ZnNa2Ge (Cmcm) was studied in r2SCAN meta-GGA, where its R at λ = 450 nm equals 54 %, its R at λ = 550 nm equals 54 %, its R at λ = 633 nm equals 47 % and its R at λ = 650 nm equals 46 %.
Within r2SCAN meta-GGA, Ga3AuBa2Ge4 (P-4m2) is found to have a R at λ = 450 nm of 55 %, a R at λ = 550 nm of 56 %, a R at λ = 633 nm of 55 % and a R at λ = 650 nm of 55 %.